Simulation summary

We ran optB88-vdW//rev-vdW-DF2 on the elementary step SiHCH<sub>3</sub>* → CH<sub>3</sub>* + SiH* on the Ru/Si-terminated (110) surface of RuSi in the CsCl structure type (remark: not checked against measurements) and found that its energy change of the surface reaction, each species adsorbed on its own is 0.82 eV.

We ran transition-state theory on r2SCAN+rVV10 on the reaction SiH2Cl2(g) → SiH2Cl* + Cl* (dissociative adsorption) at the two atoms of one dimer (bare Si and bare Si) on Br/Si(001)-(2×1), Br-covered everywhere but the reaction site (surface cell area 2.36 nm²) (remark: this method missed its lab check on barriers) and found that its log10 of the reaction rate per free site in s⁻¹ from the gas at 1 Torr and 400 °C is 4.3, its log10 of the reaction rate per free site in s⁻¹ from the gas at 1 Torr and 600 °C is 3.6, its log10 of the reaction rate per free site in s⁻¹ from the gas at 1 Torr and 800 °C is 3.3, its log10 of the reaction rate per free site in s⁻¹ from the gas at 1 Torr and 1000 °C is 3.0, its log₁₀ of the first-order rate constant for reaction from the adsorbed state, in s⁻¹, at 400 °C is 11.4 and its log₁₀ of the first-order rate constant for reaction from the adsorbed state, in s⁻¹, at 600 °C is 11.6.

When interstitial Sn in amorphous Ta<sub>50</sub>Si<sub>20</sub>N<sub>30</sub> (atom relaxed after insertion at the largest voids, unweighted mean over sites) is calculated with RPBE on r2SCAN geometries (remark: not checked against measurements; a learned potential made the glass), the heat of solution relative to bulk Sn is 1.78 eV.

We ran rev-vdW-DF2 on cyclo[C(CHC)CCHCHCH](ads) on RuAl(100), Al-terminated and found that its shortest interfacial C–Al bond, adsorbate C to surface Al is 1.94 Å, its shortest interfacial C–Ru bond, adsorbate C to surface Ru is 2.23 Å and its longest C-C bond length in the adsorbate is 1.47 Å.

We ran transition-state theory on r2SCAN+rVV10 on MoO2Cl2 adsorbed on a full inhibitor layer of butyl(dimethylamino)dimethylsilane (bound by SiMe2(nBu)(NMe2) → SiC8H20N* + ½ H2; 2.0 per nm²) on bare Mo(110) (1.54 nm² cell) (remark: not checked against measurements; the adsorbed precursor is ionized, so this holds only at about one per cell; with estimated vibrations) and found that its Arrhenius activation energy of molecular desorption at 400 °C is 1.07 eV, its log10 of the prefactor of molecular desorption in s⁻¹ at 400 °C is 16.4, its log10(k<sub>des</sub>/s⁻¹) for molecular desorption at 250 °C is 6.1, its log10(k<sub>des</sub>/s⁻¹) for molecular desorption at 400 °C is 8.4 and its log10(k<sub>des</sub>/s⁻¹) for molecular desorption at 550 °C is 9.9.

When a C atom (bonded to 3 F and C; C-F 1.33 to 1.38 Å, C-C 1.51 Å) of intact adsorbed hexafluoroacetylacetone (enol) on am-HfO<sub>2</sub> with a surface OH concentration of 6.7 per nm² (θ = 0.84 nm⁻²) is calculated with PBEsol ΔSCF on r2SCAN+rVV10 geometries (remark: its lab check passed, but had no case like this; one small patch, and a learned potential made the glass; at best metastable, as a reacted form is lower; a bond of the surface opens; less sure, as electrons probably drifted into a level that the hole pulls down), the carbon 1s ionisation energy referred to the adsorbate-free surface's vacuum level after calibration against a single measured line is 297.22 eV.

We ran B2GP-PLYP-D3(BJ)//ωB97X-D3(BJ) on the gas-phase dissociative ionization e⁻ + GeEt2Cl2 → GeEtCl2⁺ + C2H5 + 2 e⁻ (remark: not checked against measurements) and found that its thermodynamic threshold (T = 0 K) is 10.71 eV.

When an extra Ag atom in amorphous SiO2 (charge +2, Fermi level at mid-gap, mean over cells' lowest sites) is calculated with DD-PBE0 on r2SCAN geometries (remark: not checked against measurements; a learned potential made the glass; an electronic state is unsure; this method may prefer other sites), the E<sub>sol</sub> vs. isolated Ag atom is 3.36 eV.

When polar orthorhombic (Pca21) ZrO<sub>2</sub> with Si on 6.25% of the cation sites ((001) thin film under -3% biaxial strain, one quasirandom Zr<sub>30</sub>Si<sub>2</sub>O<sub>64</sub> supercell) is calculated with r2SCAN+rVV10 (remark: not checked against measurements), the computed bandgap (counting any defect levels) is 4.20 eV.

When intact adsorbed CO2 on clean surface of InGaZnO<sub>4</sub> in the amorphous phase (θ = 0.86 nm⁻²) is calculated with r2SCAN on r2SCAN+rVV10 geometries (remark: one small patch, and a learned potential made the glass; a bond of the surface opens), the change in the vacuum energy level from the adsorbate-free to the adsorbate-covered surface is 0.17 eV.

When slip by 1/3[-12-10] on (10-10) in Ge (P63/mmc) (between atomic planes 1.15 Å apart, between its closer planes) is calculated with PBEsol on r2SCAN geometries (remark: not checked against measurements), the unstable stacking fault energy γ<sub>usf</sub> with in-plane relaxation also allowed is 1691 mJ/m².

We ran DFT-HSE06 on Mg on Ga's site in free-standing monolayer GaSe (remark: such sites, shapes and spins missed their lab check) and found that its net magnetic moment from spin at q = +1 is 0.0 μ_B, its nearest-neighbor Mg–Se distance in charge state +1 is 2.46 Å, its Bader charge on Mg (q = +1) is 1.60 e, its net magnetic moment from spin at q = 0 is 1 μ_B, its nearest-neighbor Mg–Se distance in charge state 0 is 2.51 Å and its Bader charge on Mg (q = 0) is 1.57 e.